First-principles data

| compound | space group | case | functional | remark | lowest ω$_{opt}$(Γ) (< 0 if imaginary) [cm-1] |
|---|---|---|---|---|---|
| W | Pm-3n | +1.5% biaxial strain in the (001) plane | PET-OMat-S (machine-learned potential) | - | 94.88 |
| BaTa$_2$O$_6$ (barium metatantalate) | P-31m, #162 | - | SevenNet-l3i5 (machine-learned potential) | - | 47.01 |
| C2HgN2 | I-42d | at 2 GPa | PET-OMAD-S+D3(BJ) (machine-learned potential) | - | 35.86 |
| Tl$_2$SbBi | I-42d, #122 | - | DFT-LDA | - | 12.29 |
| SrCuO$_6$I | P312, #149 | +1.5% uniaxial strain along [1-100], other dimensions held | HSE06 hybrid DFT | - | 117.3 |
| Ca$_2$Cd$_3$Se$_4$Te | Cm, #8 | +1.5% uniaxial strain along [100] | r2SCAN meta-GGA | - | 32.24 |
| PdCuAsO | P4/nmm | - | MACE-MPA-0 (machine-learned potential) | - | 29.46 |
| ordered GeS$_{0.5}$Se$_{1.5}$ | Cm, #8 | -3.6% biaxial strain in the (001) plane, other dimensions held | SevenNet-l3i5+D3(BJ) (machine-learned potential) | doubtful: it relaxed to a cell whose proportions differ from the given one's by over 8% | 49.83 |